{"formula": "reaction Al(Me-amd)(C2H5)* → Al(Me-amd)* + C2H5* on Al-terminated RuAl(100)", "case": "Me-amd: N,N'-dimethylacetamidinate", "xc": "optB88-vdW//rev-vdW-DF2", "remark": "this method puts whole depositions too far uphill", "energy change of the surface reaction, each species adsorbed on its own [eV]": 0.27}
{"formula": "adsorbate-free monoclinic HfO2(-111) surface", "case": "ordered monolayer of the alcohol C18H38O (R-OH → RO* + H*, R = octadecyl, H* on a surface anion), areal density 2.29 nm⁻², 1-molecule supercell", "xc": "BEEF-vdW on rev-vdW-DF2 geometries", "remark": "this kind of calculation missed its lab check; such changes were mostly too negative", "ΔΦ (vacuum level shift, no band bending) [eV]": -0.56}
{"formula": "gas-phase reaction BMe2(NHEt) → BMe2(NH2) + C2H4", "xc": "PBE0-D3(BJ)", "remark": "not checked against measurements", "enthalpy change of the reaction at 298 K [kJ/mol]": 83.6, "ΔS(298 K, 1 bar) for the reaction [J/(mol K)]": 145}
{"formula": "Ta in place of Hf at the 180° domain wall on (010) in polar orthorhombic (Pca21) HfO2", "case": "with the tetragonal pattern kept and the polar layers in register, charge +1, defect at (0, 0, 0) of the non-polar parent's cell, one defect per 53 Å² of wall, wall moving with oxygen staying in its cation tetrahedron", "xc": "r2SCAN on r2SCAN+rVV10 geometries", "remark": "not checked against measurements", "pristine-wall migration barrier for the same area of wall [eV]": 0.282}